Calculated properties

| Formula | System | Theory | Remark | Result |
|---|---|---|---|---|
| Si(100)-(2×1) with two H atoms per dimer, one at each end | Ni atom (in C8H18N2Ni; bonded to H and 2 N, and to 2 Si of the surface) of the adsorbed product of the step Si-H* + Ni(iPr-amd)2 → Si-Ni(iPr-amd)* + HiPr-amd (iPr-amd = N,N'-diisopropylacetamidinato), coverage 0.85 per nm² | r2SCAN+rVV10 | the product may have lower forms | d(Ni–H) 1.59 Å; d_min(Ni–N) 1.89 Å; maximum bond distance r_max(Ni–N) 1.94 Å; shortest Ni–Si bond length to the surface 2.25 Å; maximum Ni–Si bond distance to the substrate 2.37 Å; vertical offset Δz from the highest non-H atom of the pre-adsorption surface 1.8 Å |
| pristine nickel (111) substrate | surface Ni atom (bonded to H and 9 Ni; level with the adsorbate-free surface's top heavy atom; one of 2 alike) beside the adsorbed product of the step NH3 → NH2* + H* (NH3 dissociates at a bond to H), coverage 1.20 per nm² | r2SCAN+rVV10 | the product may have lower forms | d(Ni–H) 1.69 Å; shortest Ni–Ni bond length 2.42 Å; longest Ni–Ni bond length 2.50 Å |